First-principles data

formula & space group & case & method & remark & result \\
\hline
Ga₃AlN₃As & Pm, #6 & +1.2% biaxial strain in the (001) plane & SevenNet-0 (machine-learned potential) & - & ΔE vs. the undeformed cell 1.581 meV atom⁻¹; mean biaxial stress (tension positive) 1.565 GPa \\
AuAgCl₆ (gold silver chloride) & P312, #149 & +3.38% shear strain between [0001] and [1-100] & PBEsol & - & ΔE vs. the undeformed cell 0.781 meV atom⁻¹; shear stress τ 0.319 GPa \\
TaW3 & Immm & +2% biaxial strain in the (001) plane & PET-OMAD-S (machine-learned potential) & - & ΔE vs. the undeformed cell 15.12 meV atom⁻¹; mean biaxial stress (tension positive) 7.337 GPa \\
LuTaO₄ (lutetium tantalate) & P2/c, #13 & +2.4% uniaxial strain along [010] & r²SCAN & - & ΔE vs. the undeformed cell 1.330 meV atom⁻¹; applied uniaxial stress (σ > 0 for tension) 1.107 GPa \\
InGa2N3 & Imm2 & +1% biaxial strain in the (100) plane & PBEsol & - & ΔE vs. the undeformed cell 2.370 meV atom⁻¹; mean biaxial stress (tension positive) 3.461 GPa \\
Ca₂InSbO₆ & C2/m, #12 & +1.6% biaxial strain in the (100) plane, other dimensions held & PBEsol & - & ΔE vs. the undeformed cell 7.179 meV atom⁻¹; mean biaxial stress (tension positive) 5.458 GPa \\
Ga₆P₂As₃Sb & P4̄m2, #115 & +2% biaxial strain in the (001) plane & GFN1-xTB (tight binding) & - & ΔE vs. the undeformed cell 5.054 meV atom⁻¹; mean biaxial stress (tension positive) 1.619 GPa \\
HgZn₃S₃Te & R3m, #160 & +0.8% uniaxial strain along [1-100] & HSE06 & - & ΔE vs. the undeformed cell 0.346 meV atom⁻¹; applied uniaxial stress (σ > 0 for tension) 0.593 GPa \\
GaAl₃As₃Sb & Cm, #8 & -1.5% biaxial strain in the (100) plane & SevenNet-l3i5 (machine-learned potential) & - & ΔE vs. the undeformed cell 4.266 meV atom⁻¹; mean biaxial stress (tension positive) -1.841 GPa \\
YSc2InN4 & P4/mmm & +2% biaxial strain in the (001) plane, other dimensions held & SOGGA & - & ΔE vs. the undeformed cell 12.90 meV atom⁻¹; mean biaxial stress (tension positive) 8.176 GPa \\
B3 beryllium selenide & - & -1.6% biaxial strain in the (110) plane & PET-OMat-S (machine-learned potential) & - & ΔE vs. the undeformed cell 4.857 meV atom⁻¹; mean biaxial stress (tension positive) -2.870 GPa \\
In4GaAs3Sb2 & R3m & +1% biaxial strain in the (11-20) plane & PBEsol & - & ΔE vs. the undeformed cell 1.648 meV atom⁻¹; mean biaxial stress (tension positive) 0.885 GPa \\
In₃Al₂P₃Sb₂ & R3m, #160 & +2.25% shear strain between [11-20] and [0001] & optPBE-vdW & - & ΔE vs. the undeformed cell 1.031 meV atom⁻¹; shear stress τ 0.524 GPa \\
α-germanium telluride & R3m, #160 & +1.5% shear strain between [0001] and [1-100] & PBEsol & - & ΔE vs. the undeformed cell 0.731 meV atom⁻¹; shear stress τ 0.597 GPa \\
Sn₂GeSi₅ & P3m1, #156 & +1.6% biaxial strain in the (0001) plane, other dimensions held & HISS+SOC & - & ΔE vs. the undeformed cell 7.487 meV atom⁻¹; mean biaxial stress (tension positive) 3.086 GPa \\
inverse perovskite Ca₃SnO & - & +2.25% biaxial strain in the (110) plane & r²SCAN & - & ΔE vs. the undeformed cell 9.918 meV atom⁻¹; mean biaxial stress (tension positive) 3.031 GPa \\
AgHg2GaTe4 & I-42m & +1.2% biaxial strain in the (001) plane & PET-OMAD-S+D3(BJ) (machine-learned potential) & - & ΔE vs. the undeformed cell 1.040 meV atom⁻¹; mean biaxial stress (tension positive) 0.432 GPa \\
MnFe₂Si (manganese iron silicide) & Fm3̄m, #225 & +1.6% biaxial strain in the (110) plane, other dimensions held & r²SCAN & doubtful & ΔE vs. the undeformed cell 36.97 meV atom⁻¹; mean biaxial stress (tension positive) 1.355 GPa \\
Ca4Po3Te & Pm-3m & +3.6% biaxial strain in the (001) plane, other dimensions held & PBEsol & - & ΔE vs. the undeformed cell 23.00 meV atom⁻¹; mean biaxial stress (tension positive) 2.804 GPa \\
α-quartz silica & - & +1% uniaxial strain along [0001] & PET-OMat-S+D3(BJ) (machine-learned potential) & - & ΔE vs. the undeformed cell 0.392 meV atom⁻¹; applied uniaxial stress (σ > 0 for tension) 0.994 GPa \\
LuAgSSe & R3̄m, #166 & -3% biaxial strain in the (11-20) plane & PBEsol & - & ΔE vs. the undeformed cell 8.285 meV atom⁻¹; mean biaxial stress (tension positive) -2.097 GPa \\
ZnSe (zinc selenide) & - & -3% uniaxial strain along [111] & PBEsol & - & ΔE vs. the undeformed cell 6.531 meV atom⁻¹; applied uniaxial stress (σ > 0 for tension) -2.951 GPa \\
Hg₂SeTe & R3m, #160 & +4.5% biaxial strain in the (11-20) plane & PET-OMat-S (machine-learned potential) & - & ΔE vs. the undeformed cell 25.64 meV atom⁻¹; mean biaxial stress (tension positive) 2.512 GPa \\
TlSe-type InGaTe2 & I4/mcm & -1% biaxial strain in the (110) plane & PET-MAD-S 1.6 (machine-learned potential) & - & ΔE vs. the undeformed cell 0.854 meV atom⁻¹; mean biaxial stress (tension positive) -0.455 GPa \\
wurtzite gallium arsenide & P6₃mc, #186 & +3% biaxial strain in the (11-20) plane & PBEsol & - & ΔE vs. the undeformed cell 18.23 meV atom⁻¹; mean biaxial stress (tension positive) 4.061 GPa \\
tetradymite-type Sb₂SeTe₂ & - & +6.75% shear strain between [1-100] and [0001] & r2SCAN+rVV10 & - & ΔE vs. the undeformed cell 5.136 meV atom⁻¹; shear stress τ 0.574 GPa \\
InGaAlN3 & P3m1 & -3% biaxial strain in the (11-20) plane & r²SCAN & - & ΔE vs. the undeformed cell 27.01 meV atom⁻¹; mean biaxial stress (tension positive) -11.50 GPa \\
tetragonal strontium carbide & - & +1% biaxial strain in the (100) plane, other dimensions held & PBEsol & - & ΔE vs. the undeformed cell 1.672 meV atom⁻¹; mean biaxial stress (tension positive) 1.478 GPa \\
Al₂PAs & R3̄m, #166 & +0.8% biaxial strain in the (0001) plane & GFN1-xTB (tight binding) & - & ΔE vs. the undeformed cell 0.666 meV atom⁻¹; mean biaxial stress (tension positive) 0.950 GPa \\
BeZn₄S₄Te & R3m, #160 & -1.2% uniaxial strain along [11-20] & PBEsol & - & ΔE vs. the undeformed cell 0.822 meV atom⁻¹; applied uniaxial stress (σ > 0 for tension) -1.115 GPa \\
BiGaO3 & Pcca & +2.4% uniaxial strain along [001], other dimensions held & PET-OMAD-S (machine-learned potential) & - & ΔE vs. the undeformed cell 2.390 meV atom⁻¹; applied uniaxial stress (σ > 0 for tension) 2.370 GPa \\
Na₂LiRhCl₆ (sodium lithium rhodium chloride) & R3, #146 & +1.6% uniaxial strain along [0001] & r2SCAN+rVV10+SOC & - & ΔE vs. the undeformed cell 0.389 meV atom⁻¹; applied uniaxial stress (σ > 0 for tension) 0.339 GPa \\